Calculated properties

Within GGA-PBEsol, Pb2TiZrO6 (Amm2) is found to have a calculated minimum direct band gap of 2.164 eV.

Within HSE06+D3(BJ), rhombohedral In₂Al₃P₃As₂ (No. 160) is found to have a calculated minimum direct band gap of 2.345 eV.